Computed values

GaAl$_2$PSb$_2$ (P1), neutral point defect P$_{\mathrm{Sb}}$ (site 2 of 4), supercell size: 24 atoms, reference: pure elements / PET-OMat-S (machine-learned potential) / formation energy E$_f$: -0.80 eV